Crystal	Space group	System	Theory	Remark	Electron effective mass m* [mₑ]
Sn₃SSe₅	R3	-	PBE+D3(BJ)	-	0.28
CaH2O2	P-3m1	sheet, 2 layers	PBE+D3(BJ)	-	0.78
ScBi3O4S2	Amm2	-	PBEsol	-	0.73
skippenite (Bi₂Se₂Te)	-	2D slab, number of layers: 1	LDA (VWN)	-	0.09
Sn₄Ge₈Se₃STe₈	P3m1	-	RPBE	-	0.29
YAlF₆	P4/mmm	-	PBE	-	0.55
HfSSe	C2/m	-	r2SCAN+D3(BJ)	doubtful	0.50
Be₆TeSe₅	Cm	-	PBE	doubtful	0.35
CsKH₂F₄	I422	-	RPBE	-	0.56
La₂ScAlO₆	R3̄	-	PBE	doubtful	2.86
Sc₃InAlGaN₆	Cm	-	PBEsol	-	0.47
BaPbHf₂O₆	P4/mmm	-	PBE	-	0.66
Sc5InN6	C2/m	-	PBE	-	0.33
HfZrN₂Cl₂	C2/m	-	rev-vdW-DF2	-	0.90
MgCdHgZnTe₄	C2	-	PBEsol+D3(BJ)	-	0.08
CoBr₂Cl	Cmcm	-	LDA	-	1.10
Li₉Bi₂Sb	Immm	-	BLYP	doubtful	0.36
2H-WSSe	P6₃mc	-	LDA	-	0.48
BaPbSn₂O₆	Pmm2	-	PBE	-	0.22
Zn2SnSiN4	Pc	-	GLLB-SC	-	0.22
NaLiTaNbS6	R3	-	optB88-vdW	-	0.60
Bi₂Br₃I₃	Cm	2D slab, number of layers: 1	PBE+D3(BJ)	-	0.44
HfTi2VO8	Cm	-	PBE	doubtful	2.96
La₄Sc₃InO₁₂	P1̄	-	PBE	-	1.97
Al₅PAs₄	R3m	-	rev-vdW-DF2	-	0.33
Ca₃SSe₂	P6̄m2	-	PBE	-	0.57
Si₃Ge₃N₈	C2	-	PBEsol	-	0.37
CdMgZnO₃	Cm	-	RPBE	-	0.21
Mg6SeSTe4	C2/m	-	PBEsol	doubtful	0.24
Sn2SSe3	Cm	-	PBEsol+D3	doubtful	0.33
PbSbAsO₆	P312	-	PBE	-	0.37
3R-WS2	R3m	-	LDA	-	0.49